{"compound": "A-type lanthanum oxide", "system": "N at the O position (NO), net spin 0 μB at charge +7 and 1 μB at charge +6, in a metastable form at charge +7", "method": "r2SCAN", "remark": "it has rearranged away from the named sites; one charge is never the lowest (negative U); an unsure charge correction; one charge would lose its carrier to a band; the host itself traps this carrier about as well; this method missed its lab check", "E(7+/6+) - E_VBM [eV]": -0.68, "E_CBM - E(7+/6+) [eV]": 4.90}
{"compound": "amorphous SiO2 with 4.1 OH per nm²", "system": "C atom (in C6H16N2Zr; bonded to 3 H and N; one of 2 alike) of the adsorbed product of the step O-H* + O-Zr(NEtMe)3* → (O)2Zr(NEtMe)2* + HNEtMe (earlier: Zr(NEtMe)4 binds at O-H and loses NEtMe as HNEtMe), coverage 0.69 per nm²", "method": "r²SCAN ΔSCF on r²SCAN+rVV10 geometries", "remark": "not checked against measurements; one small patch, and a learned potential made the glass; the surface is metastable, as it has a lower form; the product may have lower forms", "core-electron binding-energy shift, C 1s, relative to C bonded to 3 H and N in Zr(NEtMe)4 gas, averaged over 4 such sites [eV]": 0.03, "initial-state part of the C 1s shift (relative to C bonded to 3 H and N in gaseous Zr(NEtMe)4, a mean over 4 such atoms) [eV]": 0.55, "final-state (screening) part of the C 1s shift (relative to C bonded to 3 H and N in gaseous Zr(NEtMe)4, a mean over 4 such atoms) [eV]": -0.52}
{"compound": "amorphous oxide of In and Ga in the atomic ratio 1:5", "system": "Ga atom (bonded to 4 O at 1.77 to 1.86 Å), defect-free, quenched sample 6", "method": "r2SCAN", "remark": "such values missed their lab check; a learned potential made the glass", "⁷¹Ga quadrupolar coupling constant C_Q [MHz]": -15.0, "quadrupolar asymmetry": 0.60}
{"compound": "lanthanum atom replacing molybdenum in a free-standing 2H-MoSe2 monolayer", "method": "HSE06", "remark": "such sites, shapes and spins missed their lab check", "spin magnetic moment per supercell, charge state -2 [μ_B]": 1, "shortest La–Se bond length, charge state -2 [Å]": 2.82, "Bader charge of La for the defect in charge state -2 [e]": 1.54}
{"compound": "cubic yttrium oxide", "space_group": "Ia-3, no. 206", "system": "H-O pair (H_i–O_i), charge -1, C1 symmetry", "method": "r2SCAN", "H...O separation between the hydrogen of the defect and the closest acceptor it points towards [Å]": 1.484, "O–H bond length at the defect [Å]": 1.004, "total spin magnetic moment [μ_B]": 0}
{"compound": "gaseous GaF2(OH)", "system": "name: difluoro(hydroxo)gallium", "method": "binary-encounter-Bethe (BEB) theory on G0W0 levels//ωB97X-D3(BJ)", "remark": "not checked against measurements", "electron energy at which the ionization cross section peaks [eV]": 113}
{"compound": "nitrogen on the oxygen site near the interface of a-Al2O3 on a-InGaZn4O7", "system": "0.3 Å into the amorphous Al2O3 from interface 1", "method": "r2SCAN", "remark": "one site in one model; a metastable level in HSE06; the glass itself may hold the carrier; includes a wider rearrangement of the stack; the same calculation in HSE06 missed its lab check", "ε(+1/0) − E_VBM, a-InGaZn4O7 [eV]": 0.16, "ε(0/-1) − E_VBM, a-InGaZn4O7 [eV]": 0.52}
{"compound": "reaction CH2* + O* → CH* + OH* on the Ir(100) surface", "method": "harmonic transition-state theory on RPBE//rev-vdW-DF2", "remark": "a lower minimum lies just before the saddle", "base-10 logarithm of the per-site forward rate constant in s⁻¹ at 200 °C and unit coverages": 7.5, "base-10 logarithm of the per-site forward rate constant in s⁻¹ at 300 °C and unit coverages": 8.4, "base-10 logarithm of the per-site forward rate constant in s⁻¹ at 400 °C and unit coverages": 9.0}